Computed values

r2SCAN+rVV10 predicts that H<sub>2</sub>TeO<sub>4</sub> (space group P2<sub>1</sub>, monoclinic) has a net magnetic moment μ of 0.00 μB per atom.
r²SCAN gives PdSiS (space group Pca2<sub>1</sub>, orthorhombic) a density of 5.61 g/cm3, an energy above the convex hull of competing phases of 154 meV/atom and a cohesive energy per atom of 4.47 eV/atom.
r2SCAN+rVV10 gives Fe<sub>3</sub>Se<sub>4</sub>Br (space group Pmn2<sub>1</sub>, orthorhombic) a largest atomic magnetic moment of 3.12 Bohr magnetons and a μ_0M_s of 0.57 T.
r²SCAN predicts that Cs2P4O11 (space group C2) has a formation energy from the elements of -2.31 eV/atom.
r2SCAN+rVV10 predicts that Li<sub>2</sub>LuYTe<sub>4</sub> (space group P-3m1, trigonal) has a formation energy from the elements of -1.49 eV/atom.
r2SCAN+rVV10 gives CsNiCrCl<sub>6</sub> (space group Cmc2<sub>1</sub>, orthorhombic) a net magnetic moment μ of 0.00 μB per atom.
r²SCAN gives NaHgSb (space group P6<sub>3</sub>/mmc, hexagonal) a density of 6.52 g/cm3, a cohesive energy per atom of 1.67 eV/atom and a N(E<sub>F</sub>) of 0.035 per eV per atom.
r²SCAN gives Ta<sub>3</sub>Ni<sub>5</sub> (space group P4/mmm, tetragonal) a largest atomic magnetic moment of 0.45 Bohr magnetons, a μ_0M_s of 0.10 T, a magnitude of the spin polarisation of the Fermi-level density of states of 2 % and an energy by which FM order is favored over the best competing order of 0.0 meV per magnetic atom.